r²SCAN+rVV10//rev-vdW-DF2 predicts that the reaction MoO2Cl* → MoOCl* + O* on Mo(321) (remark: this method puts whole depositions too far uphill) has a reaction energy for separately adsorbed reactants and products of -0.46 eV. RPBE//rev-vdW-DF2 predicts that SiCH3* dissociation to CH3* + Si* at the (0001) surface of ruthenium (remark: not checked against measurements) has a reaction energy for separately adsorbed reactants and products of 0.73 eV. rev-vdW-DF2//r²SCAN+rVV10 predicts that the etch step HF(g) → F (on 1 Sn) + H (on 1 O) (HF splitting its H-F bond, starting over Sn and O) on bare rutile SnO2(110) (1.29 nm² cell) (remark: not checked against measurements; sensitive to the slab's thickness) has a reaction energy relative to the separated reactants of -1.93 eV. RPBE//rev-vdW-DF2 predicts that SiH2F* dissociation to SiH2* + F* at the (110) surface of tungsten (remark: not checked against measurements) has a reaction energy for separately adsorbed reactants and products of 0.38 eV. r²SCAN+rVV10//rev-vdW-DF2 predicts that Al(CH3)2ClF(a) → Al(CH3)ClF(a) + CH3(a) at the Al-terminated RuAl(100) surface (remark: this method puts whole depositions too far uphill) has a reaction energy for separately adsorbed reactants and products of -0.07 eV. optB88-vdW//rev-vdW-DF2 predicts that SiHCH3(a) → CH3(a) + SiH(a) at the Si-terminated NiSi2(111) surface (remark: not checked against measurements) has a reaction energy for separately adsorbed reactants and products of -0.26 eV. rev-vdW-DF2 gives the reaction Al(Me-amd)(CH3)* → Al(Me-amd)* + CH3* on Al/Ni-terminated NiAl(110) (Me-amd: N,N'-dimethylacetamidinate) (remark: this method puts whole depositions too far uphill) a reaction energy for separately adsorbed reactants and products of 0.59 eV. optB88-vdW//rev-vdW-DF2 gives the reaction Cu(dmap)* → Cu* + dmap* on Cu(111) (dmap: 1-dimethylamino-2-propoxide) (remark: this method puts whole depositions too far uphill) a reaction energy for separately adsorbed reactants and products of 0.26 eV. ωB97M-V//r²SCAN+rVV10 gives the reaction O-H* + (O)2AlEt* → (O)3Al* + C2H6 (later ligand exchange; following O-H* + AlEt3 → O-AlEt2* + C2H6 and then O-H* + O-AlEt2* → (O)2AlEt* + C2H6; the grafted Al is bonded to two O of the surface) on amorphous SiO2 surface bearing 4.1 OH groups per nm² (lateral cell area of 1.45 nm²) (remark: not checked against measurements; may be largely strain; one patch of a glass that a learned potential made) a ΔE_rxn (separated products) of 0.92 eV. HSE06-D3(BJ)//r²SCAN+rVV10 gives the reaction NH2* + APTES → C9H22NO3Si* + NH3 (APTES = (3-aminopropyl)triethoxysilane) on amorphous Si3N4, surface groups: 4.3 NH2/nm² + 4.3 NH/nm² (slab cell with a surface area of 1.16 nm²) (remark: not checked against measurements; its edge-sharing tetrahedra may be unusually reactive; one patch of a glass that a learned potential made; the slab has a lower form) a reaction energy from the separated reactants to the adsorbed products of -1.40 eV, an overall reaction energy, separated reactants to separated products of -0.92 eV and a by-product desorption energy of 0.48 eV. HSE06-D3(BJ)//r²SCAN+rVV10 predicts that the reaction Cl(g) + H* → HCl(g) (abstraction by a radical) at a surface Si atom at a step's edge on H-covered 4H-SiC(000-1) with bilayer steps (2.62 nm² cell) (remark: not checked against measurements; a carrier lies partly on the slab's underside) has a reaction energy ΔE, separated reactants → separated products of -0.63 eV. r²SCAN+rVV10//rev-vdW-DF2 predicts that CHCHCHCHCH* dissociation to CHCHCHCHC* + H* at the (111) surface of iridium (remark: not checked against measurements) has a reaction energy for separately adsorbed reactants and products of -0.40 eV.